DFT results

gaseous P(OH)(OiPr)2 (name: hydroxydiisopropoxyphosphine) was studied in ωB97X-D3(BJ), where its Hirshfeld charge on the P atom equals 0.28 e, its Hirshfeld charge on the hydroxo ligand equals -0.09 e, its least positive Hirshfeld charge on one isopropoxo ligand equals -0.10 e and its most positive Hirshfeld charge on one isopropoxo ligand equals -0.09 e.